Calculated properties

Task: estimate the r²SCAN+rVV10 with HSE06 band edges result for a P-3m1 Mg3Sb2(0001)/R-3m TlBiTe2(0001) stack.
Answer: valence-band edge of Mg3Sb2 above that of TlBiTe2 0.220 eV and conduction-band edge of Mg3Sb2 above that of TlBiTe2 0.542 eV